Compound & Symmetry & Method & Remark & Magnetic moment [Bohr magnetons per atom] \\
\hline
U2Fe3Si5 & Ibam & r2SCAN & - & 0.00 \\
triclinic AgIrF6 & P-1 & r2SCAN & the magnetic order is undecided & 0.25 \\
IrP2 & P21/c & r2SCAN+rVV10 & - & 0.00 \\
tetragonal BaNdV2O6 & P4/mmm & PBE & 4f moments left out & 0.00 \\
cubic perovskite CsHgF3 & Pm-3m & r2SCAN & - & 0.00 \\
B4 MgSe & - & r2SCAN & - & 0.00 \\
orthorhombic CaBrCl & Pmn21 & PBE & - & 0.00 \\
rhombohedral LuInN2 & R-3m & r2SCAN & - & 0.00 \\
Ba5Rh5Ga & Amm2 & r2SCAN & - & 0.08 \\
triclinic MnV3O(OH)10·H2O & P1 & r2SCAN+U+rVV10 & - & 0.36 \\
cubic LiLaMg2 & Fm-3m & r2SCAN & - & 0.00 \\
rhombohedral LiMnF3 & R3 & r2SCAN & the magnetic order is undecided & 0.75 \\